Crystal & Space group & Method & Magnetic moment [μB/atom] \\
\hline
ClHg$_{2}$I & I4mm & HSE06+D3 & 0.0 \\
Ca$_{2}$ISb & I4$_{1}$/amd & rev-vdW-DF2 & 0.0 \\